At the r²SCAN level, interstitial Na diffusion in Ta₅N₆ (P6₃/mcm, no. 193) shows a Q_Bader(Na), lowest-energy state of 0.82 e, a μ(Na) in the lowest-energy state of 0 Bohr magnetons, a defect relaxation volume in the ground state of 5.8 Å3 and a minimum Na-N distance in the ground state of 2.21 Å.
According to r²SCAN, the In_Cd–Na_Cd center in CdTe (charge 0, atom: Na with 4 Te at 2.94 to 2.98 Å, part of the defect) has a ground-state partial charge on sodium from Bader analysis of 0.81 e.
According to r²SCAN, interstitial Na diffusion in NbC (Fm-3m, no. 225) has a Q_Bader(Na), lowest-energy state of 0.64 e, a μ(Na) in the lowest-energy state of 0 Bohr magnetons, a defect relaxation volume in the ground state of 17.7 Å3, a minimum Na-C distance in the ground state of 2.26 Å and a minimum Na-Nb distance in the ground state of 2.41 Å.